Simulation summary

ordered W0.75Mo0.25 [Immm], (010) slab, 6.7 Å slab | GGA-PBE | average DOS within approximately ±0.2 eV of the Fermi level 0.784 states/eV per atom
AlTi3C [R-3m], P-for-C substitution, on 1 of 7 sublattice sites | r²SCAN | a-axis lattice constant 5.959 Å | lattice parameter c 7.301 Å | average distance from the dopant site to its 6 nearest neighbors 2.265 Å | relative variation of the volume per atom 3.444 %
CdAs2O6 [P-31m], (11-20) surface, 7.3 Å film | SevenNet-l3i5+D3(BJ) (machine-learned potential) | E_surf 1.26 J m-2
hexagonal magnesium boronitride, Si-for-B substitution, on 1 of 8 sublattice sites | r²SCAN | net magnetic moment of the simulation cell (spin only) 1 μB | maximum site-projected spin moment 0.125 μB